DFT results

formula, symmetry, system, functional, remark, result
Ga2AlSb3, Cm, "neutral Sb vacancy (next to 2 Al and 2 Ga), 36-atom cell, from the pure elements", HSE06, doubtful: it includes the strain energy of another functional's geometry, formation energy 3.71 eV
Nb2V2C3, R3m, "Mn substituting for Nb (6-fold site), 1 in 8", SevenNet-l3i5 (machine-learned potential), -, substitution energy 2.11 eV
Sr2HfPbO6, #14, "(010) face, 5.9 Å film", vdW-DF-C09, -, electron affinity 3.01 eV
WRu2, #141, "(001) face, 17.6 Å film", r²SCAN, -, density of states within about 0.2 eV of the Fermi level 0.784 states/eV per atom
VCr7, I4/mmm, -, HSE06, doubtful: it includes the strain energy of another functional's geometry, formation energy 0.86 eV per atom
SrMoNiP2, I-4m2, "neutral C interstitial, 25-atom cell", HSE06, -, density of states within about 0.4 eV of the Fermi level 0.309 states/eV per atom
MgLu2Ge2, #127, -, BEEF-vdW, -, density of states within about 0.4 eV of the Fermi level 0.292 states/eV per atom
Ga2Al5PAs6, #8, "neutral gallium antisite on the aluminum site (site 5 of 5), 28-atom cell, from the pure elements", r2SCAN+D4, -, formation energy 0.34 eV